DFT results

We ran r²SCAN ΔSCF on r²SCAN+rVV10 geometries on an O atom (in C4H10AlO3; bonded to O and Al; accepting an H bond from O) of the adsorbed product of the step O-AlEt2* + O3 → O-AlEt(OOOEt)* (earlier: AlEt3 monomer binds at O-H and loses Et as C2H6) on α-cristobalite SiO2(101) with 4.9 single silanols per nm² (coverage 0.61 per nm²) (remark: not checked against measurements; the product may have lower forms) and found that its O 1s core-level shift (CLS) from O bonded to O in the free O3 molecule is -4.14 eV, its O 1s XPS shift, initial-state part (ref. O bonded to O in O3 gas) is -2.30 eV and its core-hole relaxation part of ΔEB(O 1s) w.r.t. O bound to a neighbouring O in gas-phase O3 is -1.84 eV. When the V_O–La_Hf complex in m-HfO2 (lowest formation energy configuration for each q) is calculated with HSE (remark: not checked against measurements), the algebraically smallest eigenvalue of Pij, the elastic dipole tensor, in the +1 charge state with EF at the valence-band edge (positive if the crystal expands) is 6.6 eV, the intermediate principal value of the force dipole tensor (elastic dipole, positive for dilation of the crystal) in the +1 charge state, EF at the valence band top is 13.3 eV and the P1 in the +1 charge state for EF = Ev (elastic dipole principal values ordered P1 ≥ P2 ≥ P3, positive for dilatation of the crystal) is 17.1 eV.